crystal; space group; case; functional; result
TiBr₂Cl; No. 40; -; PBEsol+DMFT; "maximum long-time d-shell magnetic moment in the paramagnetic phase 0.527 Bohr magnetons; largest unscreened (instantaneous) d-shell local moment 1.433 Bohr magnetons; quasiparticle mass renormalization 1.570"
C3BrN; P21/m; at 8 GPa; DD-r2SCANH; computed energy band gap 4.3 eV